Simulation summary

The (11-20) surface of CuPt-ordered Ga2AsP (R3m) was studied in r2SCAN, where its surface energy equals 0.78 J/m2.

Within r2SCAN, the (100) surface of ScIrAl (Pnma) is found to have a surface energy of 1.67 J/m2.